DFT results

Formula  Symmetry  Case  expt.  Method  Remark  Result
Al2Rh  #123  neutral Rh vacancy defect (VRh), 24-atom cell  -  GGA-PBEsol  -  DOS near EF (about ±0.4 eV) 0.397 states/eV per atom
Ge5Si  #8  neutral Ge vacancy defect (VGe) (next to 2 Ge and 2 Si), 30-atom cell, Si-rich  -  PET-MAD-S 1.6 (machine-learned potential)  -  defect formation energy 3.14 eV
Na2CdPb  #216  (110)-oriented surface, 5.3 Å film  -  WC  -  electron work function 2.30 eV
rhombohedral YOF  R-3m  (0001) surface, 12.5 Å film  -  LDA  doubtful: it includes the strain energy of another functional's geometry  surface energy γ 1.29 J/m²
MnCo3  Pm-3m  (111) surface, 5.9 Å film  -  vdW-DF-C09  doubtful  surface energy γ 3.34 J/m²
LaIrSi3  I4mm  -  -  vdW-DF-cx  -  DOS near EF (about ±0.4 eV) 0.320 states/eV per atom
PdNiGe2  #31  (100)-oriented surface, 3.6 Å film  -  PBE+rVV10L  -  electron work function 4.86 eV
ordered Ge1.5Si1.5N4  #44  -  -  PET-OMat-S (machine-learned potential)  -  volume per atom 9.3 Å³/atom
orthorhombic WP2  -  (010)-oriented surface, 22.3 Å film  -  GGA-PBE  -  surface energy γ 1.43 J/m²
NiO  #166  substitutional Cr impurity at the Ni site (CrNi), 1 in 14  -  GGA-PBEsol  -  cell length a 2.923 Å; length of lattice vector c 7.145 Å; mean dopant-site bond length (CN = 6) 2.009 Å; volume change per atom 0.774 %
WTaS2Se2  P-6m2  neutral Se vacancy, 24-atom cell, from the pure elements  -  rev-vdW-DF2  doubtful: it includes the strain energy of another functional's geometry  defect formation energy 2.30 eV
Cu3In2AlO6  #12  -  -  MACE-MPA-0 (machine-learned potential)  -  lowest optical-branch frequency at the BZ center (negative for an imaginary mode) 73.77 cm^-1
SnSiO4  P-421m  (100) surface, 6.8 Å film  -  LAK  -  calculated band gap 2.89 eV
ordered Sn0.5Si4.5C  #143  -  -  MACE-MPA-0 (machine-learned potential)  -  K0 67 GPa
Bi2FeAlO6  R3  -  -  PW91  -  largest atomic spin magnetic moment 4.018 μ_B
C40 TaSi2  P6422  (0001) surface, 4.4 Å film  TaSi2 (P6222): work function = 4.71 eV (298 K)  r²SCAN  -  electron work function 4.33 eV
ZrSn2S6  -  nanosheet  -  HSEsol  -  electron affinity (EA) 5.55 eV
ZnSnN2  R3m  neutral Zn vacancy, 28-atom cell, from the pure elements  -  LDA  doubtful: it includes the strain energy of another functional's geometry  defect formation energy 4.76 eV
ordered Cd0.25Hg0.75Te  #215  substitutional Ga impurity at the Cd site (GaCd), 1 in 4  -  PBE+D3  -  calculated electronic gap between occupied and empty levels 0.000 eV
PtCdGa  F-43m  -  -  PET-OMAD-S (machine-learned potential)  -  volume per atom 19.4 Å³/atom
Rh2CoNiAl4  #123  neutral Al on the Co site (AlCo), 32-atom cell  -  GGA-PBEsol  -  average outward relaxation of the first-neighbor shell around the defect 0.111 Å; maximum host-atom displacement 0.112 Å
willemite-II Si3N4  -  neutral O interstitial (O_i), 28-atom cell, N-rich  -  LDA  doubtful: it includes the strain energy of another functional's geometry  defect formation energy 1.29 eV
Cd8Se7Te  P1  -  -  GGA-PBE  -  cell length a 4.429 Å; unit-cell parameter b 7.656 Å; length of lattice vector c 15.10 Å
Ti4PdPt3Sn3Si  #160  -  -  r²SCAN  -  volume per atom 19.0 Å³/atom